{"compound": "freestanding HfO2 membrane with (110) faces and 8 cation layers, derived from the monoclinic P21/c polymorph", "system": "with 5 H2O taken up on each face per 38 Å² cell", "method": "one-shot HSE06 on r2SCAN+rVV10 orbitals and geometries", "remark": "not checked against measurements; some molecules are loosely bound and turn easily; sensitive to the arrangement of H", "IE shift vs. bare film (from bulk E_v, avg. of both faces) [eV]": 0.50}